Calculated properties

Within RPBE + harmonic transition-state theory on rescaled r²SCAN geometries and vibrations, interstitial P (P(i)) diffusion in dititanium nitride (Ti2N) [P42/mnm] (P on the N site with that atom kicked out in the ground state, along the fastest diffusion direction, [001], PH3 and H2 at 1 bar each, assuming a dilute solution and no compound formation) (remark: not checked against measurements; the lowest interstitial has a host atom off its site, which may take a high barrier to reach; in the undisturbed crystal it would dissolve less, bind to vacancies more strongly and perhaps move faster; one saddle of the network is mostly a move of host atoms, with an assumed prefactor; a lower path may have been missed; reaching this path from the most stable site may cost more) is found to have a log10 of the permeability in atoms/(m s) (100 °C) of 2.7, a log10 of the permeability in atoms/(m s) (400 °C) of 11.3 and a log10 of the permeability in atoms/(m s) (800 °C) of 15.3.
Interstitial F (F(i)) diffusion in tantalum nitride (TaN) [P-62m] (fastest direction, weakly anisotropic, F kicking out N, 1 bar HF / 1 bar H2, dilute-solution limit without compound formation) was studied in RPBE + harmonic transition-state theory on rescaled r²SCAN geometries and vibrations (remark: not checked against measurements; a lower path may have been missed), where its log10 of the permeability in atoms/(m s) (100 °C) equals -68.1, its log10 of the permeability in atoms/(m s) (400 °C) equals -29.8 and its log10 of the permeability in atoms/(m s) (800 °C) equals -11.9.
Interstitial He (He(i)) diffusion in titanium trialuminide (TiAl3) [I4/mmm] (maximum over directions in the (001) plane, p(He) = 1 bar, assuming infinite dilution and no compound formation) was studied in PBEsol + harmonic transition-state theory on rescaled r²SCAN geometries and vibrations (remark: not checked against measurements), where its log10 of the permeability in atoms/(m s) (100 °C) equals -36.8, its log10 of the permeability in atoms/(m s) (400 °C) equals -12.7 and its log10 of the permeability in atoms/(m s) (800 °C) equals -1.5.
Within r²SCAN + harmonic transition-state theory, interstitial P (P(i)) diffusion in titanium (Ti) [P63/mmc] (along the fastest axis, parallel to the (001) plane, PH3 and H2 partial pressures of 1 bar each, dilute-solution approximation, compound formation neglected) (remark: not checked against measurements; reaching this path from the most stable site may cost more; beyond the dilute limit, so only a formal value) is found to have a log10 of the permeability in atoms/(m s) (100 °C) of 29.8, a log10 of the permeability in atoms/(m s) (400 °C) of 27.1 and a log10 of the permeability in atoms/(m s) (800 °C) of 26.0.
Within PBEsol + harmonic transition-state theory on rescaled r²SCAN geometries and vibrations, interstitial O (O(i)) diffusion in nickel monosilicide (NiSi) [Pnma] (∥ [010] (fastest axis), P_O2 = 1 bar, hypothetical dilute solid solution with no compound formed) (remark: not checked against measurements) is found to have a log10 of the permeability in atoms/(m s) (100 °C) of 10.6, a log10 of the permeability in atoms/(m s) (400 °C) of 13.7 and a log10 of the permeability in atoms/(m s) (800 °C) of 15.1.
Interstitial P (P(i)) diffusion in Mo3Al [Pm-3n] (at 1 bar P2, assuming a dilute solution and no compound formation) was studied in RPBE + harmonic transition-state theory on rescaled r²SCAN geometries and vibrations (remark: not checked against measurements), where its log10 of the permeability in atoms/(m s) (100 °C) equals -31.3, its log10 of the permeability in atoms/(m s) (400 °C) equals -9.5 and its log10 of the permeability in atoms/(m s) (800 °C) equals 0.7.
Interstitial Cl (Cl(i)) diffusion in molybdenum phosphide (MoP) [P-6m2] (kick-out path with Cl replacing lattice P, fastest axis [001], HCl and H2 partial pressures of 1 bar each, dilute limit, compound formation neglected) was studied in r²SCAN+rVV10 + harmonic transition-state theory on rescaled r²SCAN geometries and vibrations (remark: not checked against measurements; the small cell strains the saddle, raising its energy; one saddle of the network is mostly a move of host atoms, with an assumed prefactor; reaching this path from the most stable site may cost more), where its log10 of the permeability in atoms/(m s) (100 °C) equals -117.7, its log10 of the permeability in atoms/(m s) (400 °C) equals -57.4 and its log10 of the permeability in atoms/(m s) (800 °C) equals -29.3.
Within r²SCAN + harmonic transition-state theory, interstitial O (O(i)) diffusion in divanadium nitride (V2N) [P-31m] (along the fastest axis, which lies in the (001) plane, O2 pressure of 1 bar, dilute-solution approximation, ignoring compound phases) (remark: not checked against measurements; one saddle of the network is mostly a move of host atoms, with an assumed prefactor; beyond the dilute limit, so only a formal value) is found to have a log10 of the permeability in atoms/(m s) (100 °C) of 28.1, a log10 of the permeability in atoms/(m s) (400 °C) of 23.2 and a log10 of the permeability in atoms/(m s) (800 °C) of 21.0.
Within r²SCAN+rVV10 + harmonic transition-state theory on rescaled r²SCAN geometries and vibrations, O migration by the interstitial mechanism in MoN [Pnma] (at rest O takes a site of N and pushes that atom out, in the fastest direction, along [010], under 1 bar of O2, as if the solution stayed dilute and no compound formed) (remark: not checked against measurements; the defect's cell may have distorted, which slightly raises its energy; the lowest interstitial has a host atom off its site, which may take a high barrier to reach; in the undisturbed crystal it would dissolve less, bind to vacancies much more strongly and perhaps move faster; the small cell strains the saddle, raising its energy; one saddle of the network is mostly a move of host atoms, with an assumed prefactor; one hop wasn't confirmed by a DFT saddle, so a barrier may be higher; a lower path may have been missed; reaching this path from the most stable site may cost more) is found to have a log10 of the permeability in atoms/(m s) (100 °C) of -29.6, a log10 of the permeability in atoms/(m s) (400 °C) of -8.7 and a log10 of the permeability in atoms/(m s) (800 °C) of 1.1.
Within r²SCAN+rVV10 + harmonic transition-state theory on rescaled r²SCAN geometries and vibrations, O migration by the interstitial mechanism in Ta2C [P-3m1] (in the fastest direction, within the (001) plane, under 1 bar of O2, as if the solution stayed dilute and no compound formed) (remark: not checked against measurements; one saddle of the network is mostly a move of host atoms, with an assumed prefactor; beyond the dilute limit, so only a formal value) is found to have a log10 of the permeability in atoms/(m s) (100 °C) of 24.4, a log10 of the permeability in atoms/(m s) (400 °C) of 21.3 and a log10 of the permeability in atoms/(m s) (800 °C) of 19.9.
Within r²SCAN+rVV10 + harmonic transition-state theory on rescaled r²SCAN geometries and vibrations, interstitial He (He(i)) diffusion in OsAl [Pm-3m] (helium pressure of 1 bar, dilute limit assumed, ignoring compound formation) (remark: not checked against measurements) is found to have a log10 of the permeability in atoms/(m s) (100 °C) of -60.4, a log10 of the permeability in atoms/(m s) (400 °C) of -26.1 and a log10 of the permeability in atoms/(m s) (800 °C) of -10.2.